DFT results

Ti4Ru6Bi2SbAs [#8] (biaxial ε_∥ = -3%, (001) plane) was studied in HSE06 hybrid DFT, where its calculated electronic band gap equals 0.57 eV. Within GLLB-SC, KAuCl4 [P21/c] (+0.8% uniaxial strain along [010]) is found to have a calculated smallest direct gap of 2.696 eV. Co2In3 [#164] was studied in WC, where its calculated electronic band gap equals 0.00 eV. Co4P4Se3S [#146] was studied in DFT (PBEsol), where its hole effective mass m_h* harmonically averaged over directions equals 0.424 m₀.